one bromine atom introduced into the amorphous MoN structure, in one cell, at the most stable site, with nearby atoms Mo 2.63, Mo 2.63, Mo 2.72, N 2.98, N 3.00 Å away by DFT-r2SCAN (remark: a most stable site has a host atom moved to another place, and a lower one may have been missed; a learned potential made the glass) -> frequency of the lowest of three localized Br vibrations with the host held fixed 109 cm⁻¹, second-highest of the three vibrational frequencies of Br in the frozen host 135 cm⁻¹, highest of the three normal-mode frequencies of bromine in a rigid host 203 cm⁻¹